Calculations on Co10MnB3 (Fm-3m, no. 225) with DFT (r2SCAN) yield a local magnetic moment on Mn of 3.41 μB and a local magnetic moment on B of -0.12 μB. Calculations on Ir2Ni4Co (C2/m, no. 12) with DFT (r2SCAN) yield a local magnetic moment on Co of 2.06 μB and a local magnetic moment on Ir of 0.69 μB. With DFT (r2SCAN), we obtain for UAs (uranium arsenide) (R-3m, no. 166) a local magnetic moment on U of 2.45 μB and a local magnetic moment on As of -0.10 μB. In the lab, UAs (NaCl type, Fm-3m) shows an ordered moment of 2.1 μB (for U, type f1 magnetic phase, neutron diffraction). With DFT (r2SCAN), we obtain for CoHC5O4 (C2/m, no. 12) a local magnetic moment on Co of 2.55 μB. Calculations on C10H13Cl3CoN4 (Cc, no. 9) with r2SCAN+rVV10 yield a local magnetic moment on Co of 2.40 μB. With r2SCAN+U, we obtain for VInMgO4 (P4_1, no. 76) a local magnetic moment on V of 1.55 μB. With r2SCAN+U, we obtain for PuCe6O12 (R-3, no. 148) a local magnetic moment on Ce of 0.64 μB and a local magnetic moment on Pu of 3.56 μB. Calculations on UCaBr6 (C2/c, no. 15) with r2SCAN+rVV10 yield a local magnetic moment on U of 1.95 μB. Calculations on MnBa3N4 (Pbca, no. 61) with DFT (r2SCAN) yield a local magnetic moment on Mn of 0.78 μB. Calculations on GdBaSi4N7 (P6_3mc, no. 186) with DFT (r2SCAN) yield a local magnetic moment on Gd of 6.86 μB. With r2SCAN+U, we obtain for PuInMgCl6 (P-31c, no. 163) a local magnetic moment on Pu of 4.72 μB. Calculations on Pt2Pd7Fe2 (P-1, no. 2) with DFT (r2SCAN) yield a local magnetic moment on Fe of 3.53 μB and a local magnetic moment on Pt of 0.42 μB. With DFT (r2SCAN), we obtain for AlCoFe2 (Immm, no. 71) a local magnetic moment on Fe of 2.70 μB, a local magnetic moment on Co of 1.55 μB and a local magnetic moment on Al of -0.11 μB. With r2SCAN+U, we obtain for V4MnLi3O12 (P1, no. 1) a local magnetic moment on Mn of 4.11 μB. With DFT (r2SCAN), we obtain for Co17Sc2C2 (C2/m, no. 12) a local magnetic moment on Sc of -0.12 μB and a local magnetic moment on C of 0.03 μB. Calculations on Na2CrU2Se6 (C2/m) with r2SCAN+rVV10 yield a local magnetic moment on Cr of 3.38 μB and a local magnetic moment on U of 2.16 μB. Calculations on GaIrFe14 (Cmmm, no. 65) with DFT (r2SCAN) yield a local magnetic moment on Ir of 0.77 μB and a local magnetic moment on Ga of -0.11 μB. Calculations on CrTa2 (I4/mmm, no. 139) with DFT (r2SCAN) yield a local magnetic moment on Ta of -0.07 μB and a local magnetic moment on Cr of 0.61 μB. Calculations on PuKCl5 (C2/c, no. 15) with r2SCAN+rVV10 yield a local magnetic moment on Pu of 3.83 μB. With r2SCAN+rVV10, we obtain for NbBa4As4 (P4_2/nmc, no. 137) a local magnetic moment on Ba of 0.05 μB and a local magnetic moment on Nb of 0.21 μB. With r2SCAN+U, we obtain for PuRb2CsBr6 (P2_1/c, no. 14) a local magnetic moment on Pu of 4.81 μB. With DFT (r2SCAN), we obtain for V6Fe5Ni (Immm) a local magnetic moment on Ni of -0.51 μB. Calculations on InFe2La (Pmma, no. 51) with DFT (r2SCAN) yield a local magnetic moment on La of -0.20 μB and a local magnetic moment on In of -0.07 μB. With DFT (r2SCAN), we obtain for Ba2CuAuO4 (P4/mmm) a local magnetic moment on Cu of 0.09 μB and a local magnetic moment on Au of 0.12 μB. Calculations on CH3CeO7S (P4_3, no. 78) with r2SCAN+U yield a local magnetic moment on Ce of 0.95 μB. With r2SCAN+U+rVV10, we obtain for MnFr2Cl5 (I4mm, no. 107) a local magnetic moment on Mn of 3.72 μB. Calculations on RhNi2Cu3O6 (C2/m, no. 12) with r2SCAN+U yield a local magnetic moment on Ni of 1.54 μB and a local magnetic moment on Rh of -0.48 μB. Calculations on Ir6MnCr (P4/mmm, no. 123) with DFT (r2SCAN) yield a local magnetic moment on Cr of 2.10 μB and a local magnetic moment on Mn of 3.38 μB. With r2SCAN+U, we obtain for Mn2La2RaO7 (I4/mmm, no. 139) a local magnetic moment on Mn of 3.53 μB. Calculations on Na3Pu2F8 (Cmmm) with r2SCAN+U yield a local magnetic moment on Pu of 4.82 μB. Calculations on RhCa3Ba (Pmma, no. 51) with DFT (r2SCAN) yield a local magnetic moment on Ba of 0.10 μB and a local magnetic moment on Rh of 0.08 μB. With r2SCAN+rVV10, we obtain for BeCeRbSe3 (P2_1/m, no. 11) a local magnetic moment on Ce of 1.00 μB.